Calculated properties

When a Ga atom (neighbours O at 1.91, 1.91, 1.92 and 1.99 Å; H at 1.64 Å; nearest metal Ga at 2.75 Å; 1.64 Å from the defect) at an O vacancy with one H 2.6 Å away (charge -1; as H on metal; the missing O was bonded to 4 Ga; the metals nearest to the vacant site are Ga at 1.5 Å, Ga at 1.8 Å, Ga at 2.3 Å, Ga at 2.3 Å and Ga at 3.3 Å) in Ga2O3 with an amorphous structure is calculated with r2SCAN (remark: not checked against measurements; a learned potential made the glass; metals trap two of the electrons; without the cell's charged background, about 0.2 eV higher per unit of positive charge; with the core hole its sign may differ), the Ga 1s binding energy shift in the initial-state approximation, relative to the Ga mean in the pristine film is -0.09 eV and the Ga 1s binding energy shift without final-state effects, relative to the same atom in the absence of the defect is -0.55 eV.

When a Ga atom (bonded to 4 O; 3.31 Å from the defect) at an O vacancy (charge 0; the missing O was bonded to 2 Ga and 1 Zn; nearest metals Ga at 1.4 Å, Zn at 1.9 Å, Ga at 2.0 Å, Ga at 3.3 Å and Ga at 3.4 Å) in a-Ga-Zn-O (cation ratio Ga:Zn = 1:1) is calculated with r2SCAN (remark: not checked against measurements; a learned potential made the glass; with the core hole its sign may differ), the Ga 1s binding energy shift in the initial-state approximation, relative to the Ga mean in the pristine film is -0.23 eV and the Ga 1s binding energy shift without final-state effects, relative to the same atom in the absence of the defect is -0.23 eV.

When a Ga atom (bonded to 4 O; 2.84 Å from the defect) at an O vacancy holding one H (charge +1; as H on metal; the missing O was bonded to 2 In and 1 Ga; nearest metals In at 1.8 Å, In at 2.2 Å, Ga at 2.8 Å, In at 3.2 Å and In at 3.6 Å) in amorphous In-Ga-Zn oxide (In:Ga:Zn = 10:1:1) is calculated with r2SCAN (remark: not checked against measurements; a learned potential made the glass; without the cell's charged background, about 0.2 eV higher per unit of positive charge; with the core hole its sign may differ), the Ga 1s binding energy shift in the initial-state approximation, relative to the Ga mean in the pristine film is 0.33 eV and the Ga 1s binding energy shift without final-state effects, relative to the same atom in the absence of the defect is 0.29 eV.

When a Ga atom (bonded to 4 O; 3.88 Å from the defect) at an O vacancy (charge 0; the missing O was bonded to 1 In and 2 Ga; nearest metals Ga at 1.8 Å, In at 1.8 Å, Ga at 2.8 Å, Ga at 3.3 Å and Zn at 3.3 Å) in amorphous oxide with a metal composition of In:Ga:Zn = 1:3:2 is calculated with r2SCAN (remark: not checked against measurements; a learned potential made the glass; with the core hole its sign may differ), the Ga 1s binding energy shift in the initial-state approximation, relative to the Ga mean in the pristine film is 0.21 eV and the Ga 1s binding energy shift without final-state effects, relative to the same atom in the absence of the defect is -0.06 eV.